hybrid DFT (HSE06) gives potassium palladium bromide (K2PdBr4) (I4/mmm) a mass density of 3.374 g/cc, a mean NN distance of 2.734 angstrom, a length of lattice vector a of 7.530 angstrom, a cell length c of 8.754 angstrom and an average distance between K and its 8 nearest neighbours of 3.453 angstrom. As measured, K2PdBr4 (P4/mmm) has a density of 3.559 g/cm³.

DFT (r2SCAN) predicts that AgAlSeTe (Pm) has a mass density of 5.074 g/cc, a mean NN distance of 2.503 angstrom, a length of lattice vector a of 6.043 angstrom, a lattice parameter b of 4.261 angstrom, a cell length c of 8.679 angstrom and an angle β between the conventional lattice vectors a and c of 90.79 °.

DFT (r2SCAN) predicts that lanthanum yttrium lithium sulfide (LaY4LiS8) (I-4) has a mass density of 4.251 g/cc, a mean NN distance of 2.738 angstrom, a length of lattice vector a of 8.378 angstrom, a cell length c of 8.437 angstrom, an average distance between La and its 8 nearest neighbours of 2.949 angstrom and an average distance between Y and its 8 nearest neighbours of 2.899 angstrom.

DFT (r2SCAN) predicts that ordered Zr0.5Ti0.5GeO4 (Immm) has a mass density of 5.430 g/cc, a mean NN distance of 1.924 angstrom, a length of lattice vector a of 5.954 angstrom, a lattice parameter b of 6.444 angstrom, a cell length c of 6.573 angstrom and an average distance between Ti and its 6 nearest neighbours of 1.969 angstrom.

DFT (r2SCAN) gives Be4S2Se3Zn (Imm2) a mass density of 3.916 g/cc, a mean NN distance of 2.207 angstrom, a length of lattice vector a of 3.629 angstrom, a lattice parameter b of 3.629 angstrom, a cell length c of 25.92 angstrom and an average distance from the Zn site to its 4 nearest neighbors of 2.400 angstrom.

r2SCAN+D3(BJ) predicts that Hf2TiS6 (R-3) has a mass density of 5.181 g/cc, a mean NN distance of 2.464 angstrom, a length of lattice vector a of 6.165 angstrom, a cell length c of 17.44 angstrom and an average distance between S and its 3 nearest neighbours of 2.501 angstrom.

DFT (r2SCAN) predicts that Cd3SSe2 (Cmc2_1) has a mass density of 5.276 g/cc, a mean NN distance of 2.583 angstrom, a length of lattice vector a of 12.85 angstrom, a lattice parameter b of 7.411 angstrom, a cell length c of 6.971 angstrom and an average distance between S and its 4 nearest neighbours of 2.549 angstrom.

r2SCAN+rVV10 predicts that ordered Mo0.75W0.25Te2 (P-6m2) has a mass density of 7.300 g/cc, a mean NN distance of 2.720 angstrom, a length of lattice vector a of 7.075 angstrom, a cell length c of 7.832 angstrom, an average distance between Mo and its 6 nearest neighbours of 2.720 angstrom and an average distance between W and its 6 nearest neighbours of 2.721 angstrom.

DFT (r2SCAN) gives titanium molybdenum silicide (Ti5MoSi2) (P-4m2) a mass density of 5.348 g/cc, a mean NN distance of 2.535 angstrom, a length of lattice vector a of 4.949 angstrom, a cell length c of 4.961 angstrom and an average distance from the Ti site to its 14 nearest neighbors of 2.880 angstrom.

DFT (PBEsol) predicts that A15 V3Ga (Pm-3n) (-1.5% biaxial strain in the (001) plane) has a mass density of 7.072 g/cc, a mean NN distance of 2.369 angstrom, a smallest first-neighbour distance of vanadium of 2.220 angstrom, a longest V–X distance (X = first-shell neighbor) of 2.965 angstrom and a relative change in the (001) interplanar spacing of 2.298 %. In experiments on unstrained V3Ga (Pm-3n), the density is 6.64 g/cm³ (x-ray lattice parameters).

DFT (r2SCAN) predicts that molybdenum gallium carbide (Mo2GaC) (R3m) has a mass density of 8.644 g/cc, a mean NN distance of 2.269 angstrom, a length of lattice vector a of 3.024 angstrom, a cell length c of 19.91 angstrom and an average distance from the Mo site to its 3 nearest neighbors of 2.117 angstrom. When Mo2GaC (P63/mmc) is measured, the density is 8.79 g/cm³ (theoretical density from lattice parameters).

DFT (r2SCAN) predicts that LaAgNiZn (R3m) has a mass density of 7.587 g/cc, a mean NN distance of 2.683 angstrom, a length of lattice vector a of 4.350 angstrom, a cell length c of 14.86 angstrom and an average distance from the Ag site to its 10 nearest neighbors of 2.879 angstrom.

DFT (r2SCAN) predicts that HfZrO4 (Cmmm) has a mass density of 7.307 g/cc, a mean NN distance of 2.085 angstrom, a length of lattice vector a of 6.842 angstrom, a lattice parameter b of 6.858 angstrom, a cell length c of 3.233 angstrom and an average distance from the Zr site to its 6 nearest neighbors of 2.104 angstrom.

DFT (r2SCAN) gives AgIn2AsSe2 (I-4m2) a mass density of 5.588 g/cc, a mean NN distance of 2.634 angstrom, a length of lattice vector a of 4.273 angstrom, a cell length c of 18.57 angstrom and an average distance from the As site to its 4 nearest neighbors of 2.629 angstrom.

DFT (r2SCAN) predicts that spinel CdIn2O4 (+2% biaxial strain in the (110) plane) has a mass density of 6.784 g/cc, a mean NN distance of 2.198 angstrom, a smallest first-neighbour distance of oxygen of 2.189 angstrom, a longest O–X distance (X = first-shell neighbor) of 2.231 angstrom and a relative change in the (110) interplanar spacing of -1.883 %. In the lab, unstrained CdIn2O4 (spinel, Fd-3m) shows a density of 6.92 g/cm³ (powder).

DFT (PBEsol) gives gallium arsenide (GaAs) (P6_3/mmc) a mass density of 6.376 g/cc, a mean NN distance of 2.662 angstrom, a length of lattice vector a of 3.701 angstrom, a cell length c of 6.352 angstrom and an average distance from the Ga site to its 6 nearest neighbors of 2.662 angstrom. As measured, GaAs (zincblende, F-43m) has a density of 5.316 g/cm³ (300 K).